First-principles data

Crystal; Case; Theory; Remark; Result
Pca2₁ ZrO2:N (3.12% anion-site substitution, 1.56% of O sites vacant for charge compensation); Zr32O61N2 cell at zero stress, coherent polarization reversal along the Pbcm pathway, O ions moving across the cation planes; r2SCAN+rVV10; -; "volume per cation site (at the transition state) 33.36 Å³; calculated band gap (at the transition state) 3.07 eV"
a regular Ga-O bond near the interface of amorphous Al2O3 on amorphous InGa3Zn2O8; 0.9 Å into the amorphous InGa3Zn2O8 from interface 2, total charge 0, reaction: Ga-O + H2O → Ga-OH + H-O; r2SCAN+rVV10; "one path at one site in one model; the reactants have a lower arrangement; not checked against measurements"; energy of the initial state relative to the neutral site alone and H2O in the gas 0.44 eV